Calculations on Au substituting for Hg (4-fold site) in Cs5Hg19 in I4/m (1 in 19) with PET-OMat-S (machine-learned potential) yield a substitution energy of 0.01 eV. Calculations on trigonal Hf$_2$CN$_4$ in No. 164 with optB88-vdW yield a lowest zone-center optical phonon frequency (negative if imaginary) of 115.2 cm⁻¹.